Calculations on the neutral In vacancy (V(In)) in tetragonal Co2InZr2 [P4/mbm, tetragonal] (In-rich) with DFT-r2SCAN (remark: ends as Co on In's site beside a vacancy of Co) yield a formation energy of 2.50 eV.

Calculations on a tetragonal As2Mg(211) slab [I4122, tetragonal] (terminated by a half-occupied layer of As, with MgAs beneath, from the bulk band edges) with DFT-HSE06 yield a conduction band minimum below the vacuum level of 3.78 eV.

With DFT-r2SCAN, we obtain for the (10-1) surface of Ca5P8 [C2/m] (ending in P over P and Ca5P4) a surface energy per unit area of 0.66 J/m2.

Calculations on a single Mn ↔ Rh site swap in antiperovskite Mn3NRh [Pm-3m, cubic] (charge: 0) with DFT-r2SCAN yield an antisite pair formation energy (nearby sites) of 1.65 eV.

With r²SCAN+U+rVV10, we obtain for Mn3PdO8 [R-3m] an average volume per atom of 10.7 Å3/atom.

With DFT-HSE06, we obtain for the O vacancy (V(O)) in monoclinic BaO10Sc2Si3 [P21/m, monoclinic] (4f site at (0.46, 0.14, 0.17)) (remark: further charges may be stable) an ε(+2/0) − E_v of 3.79 eV and an E_c − ε(+2/0) of 3.05 eV.

Calculations on a single silicon impurity atom in L12 CuNi3 with DFT-r2SCAN (remark: it replaces Cu; with a chemical potential of 0.0 eV for the replaced atom) yield an E_sol relative to the pure solute element of -1.86 eV.

Calculations on an orthorhombic Hg4SSe3(110) slab [Pmn21, orthorhombic] (HgS-terminated, with HgSe beneath) with r²SCAN+rVV10 yield a displacement of surface sulfur atoms away from the middle of the slab of -0.07 Å and a displacement of surface mercury atoms away from the middle of the slab of -0.46 Å.

Calculations on H in an interstitial position (H(i)) in triclinic Bi7O18Ta3 [P1, triclinic] (defect formation energy minimized over growth conditions) with r²SCAN with HSE06 band edges yield a formation energy at the VBM for charge state +1 of -1.36 eV and a formation energy at the VBM for charge state -1 of 4.10 eV.

With r²SCAN with HSE06 band edges, we obtain for a substitutional Ga impurity at the Si site (Ga(Si)) in β-silicon triboride (8h site at (0, 0.15, 0.0)) (remark: further charges may be stable) a zero-phonon line for electron capture in charge state 0 of 1.09 eV, a Franck–Condon relaxation energy on electron trapping by the 0 charge state of 0.23 eV, an average vibrational quantum for electron capture by a centre of charge 0 of 84 meV, a lower bound on the Huang–Rhys factor S for electron capture in charge state 0 of 2.7, a classical electron capture barrier for charge state 0 of 0.82 eV and a photoluminescence peak energy for radiative recombination of a conduction-band electron with the defect in charge state 0 of 0.86 eV.

Calculations on N on O's site in SrZrO3 [Pnma] (site 8d at 0.21 0.54 0.71, in the growth that favours it most) with r²SCAN with HSE06 band edges (remark: further charges may be stable) yield a formation energy with the Fermi level at midgap of 1.48 eV.

With DFT-r2SCAN, we obtain for the neutral Al vacancy (V(Al)) in monoclinic Al3PdTi6 [P21/m, monoclinic] (Wyckoff 2e, x = 0.6, y = 0.25, z = 0.74, aluminum-rich growth conditions) a defect formation energy without geometry optimisation of 2.89 eV and a change in net magnetic moment of 1.1 μ_B.